DFT results

Crystal, Theory, Remark, "std. dev. over sites of the lowest single-hop barrier for the vacancy to move, charge 0 [eV]"
an O vacancy in amorphous InGaZnO4 (cooled at 270 K/ps), DD-PBE0, a learned potential made the glass; not checked against measurements; in r2SCAN it would probably ionise first at most sites; a larger cell would probably lower r2SCAN's barrier at most sites, 0.66